Simulation summary

crystal & symmetry & system & theory & remark & result \\
\hline
GeSi$_{3}$C$_{3}$Sn & P3m1, No. 156 & Ga atom occupying a Ge lattice site, 1 in 4 & LDA & doubtful: it includes the strain energy of another functional's geometry & substitution energy E$_{sub}$ -0.32 eV \\
PtCo$_{2}$Si$_{6}$ & P$\bar{3}$m1, No. 164 & - & PBEsol & - & volume per atom 13.6 Å³/atom \\